Simulation summary

NbP (F-43m)
functional: PET-OMat-S (machine-learned potential)
E − E(I41md): 914.8 meV atom⁻¹